crystal, case, functional, remark, "ΔrS(298 K, 1 bar) [J/(mol K)]", ΔZPE of reaction [kJ/mol]
gas-phase reaction SiF3NH2 + NH3 → SiF2(NH2)2 + HF, -, ωB97X-D3(BJ), -, -14.0, -2.5
the gas-phase oxidative addition Ni(CO)3 + SiHCl3 → NiH(SiCl3)(CO)3, -, ωB97X-D3(BJ), the bond is only partly broken in the product, -162.4, 3.1
the gas-phase protolysis Cu(dmap)2 + N2H4 → Cu(NH2NH)(dmap) + Hdmap, "Hdmap: 1-dimethylamino-2-propanol, dmap: 1-dimethylamino-2-propoxide", ωB97X-D3(BJ), -, 49.5, -5.2